According to PBEsol, Ni substituting for Pd (site 1 of 2) in CoPd in P-6m2 (6.25% Ni) has a unit-cell edge length a of 2.635 Å, a c lattice constant of 16.77 Å, a ⟨d_NN⟩ (dopant site, 12-fold coordination) of 2.633 Å and a change in average atomic volume of -1.126 %.
At the r2SCAN level, Mo on the Al site in A15 V3Al (x_Mo = 25%) shows a density of states N(E) averaged over approximately E_F ± 0.4 eV of 1.142 states/eV per atom, a total spin moment m_s of the cell of 0.004 μ_B and a maximum site-projected spin moment of 0.000 μ_B.
According to HSE06, the RuAsSe(001) surface in P21/c (8.5-Å-thick slab) (remark: doubtful: it includes the strain energy of another functional's geometry) has a surface formation energy of 1.0 J/m2.
At the r2SCAN+rVV10 level, SrAg2GeSi in I4mm shows a calculated E_gap of 0.0 eV.
At the N12 level, vanadium on the Nb site (6-fold site) in hexagonal perovskite Ba5Nb4O15 (sublattice concentration 1/4) shows a calculated largest eigenvalue gap in the neighborhood of the Fermi level of 1.840 eV and a calculated E_gap (HOMO-LUMO) of 1.840 eV. Experimentally, undoped Ba5Nb4O15 (layered perovskite, P-3m1) has a band gap of 3.85 eV.
According to MACE-MPA-0 (machine-learned potential), In on the Ga site (site 1 of 3) in Sr2Pd3AuGa4 in P-4m2 (sublattice concentration 1/16) has an energy of substitution of 0.3 eV.
At the PBEsol level, the CuMoO4-III(100) surface (4.6-Å-thick slab) (remark: not the ground state) shows a net magnetic moment μ of 0.2 μB/atom.
According to MACE-MPA-0 (machine-learned potential), Ni10Sn3 in P63/m has a formation energy of -0.1 eV per atom.